{"compound": "Ni substituting for Cu at the coincidence interface of Al-terminated θ-CuAl2(001) with O-terminated α-quartz SiO2(0001)", "system": "most stable site, one solute atom per 1.08 nm², matched at 3:5 surface cells, rotated by 15°, SiO2 strained by 3.5% and -0.4%", "method": "r²SCAN", "remark": "an idealized interface, with no sites tried inside the SiO2; the partner has distorted", "shortest Ni-Al distance from the solute [Å]": 2.36, "shortest Ni-Cu distance from the solute [Å]": 2.45, "shortest Ni-O distance from the solute [Å]": 3.17, "Voronoi cell volume of the Ni solute [Å^3]": 11.8}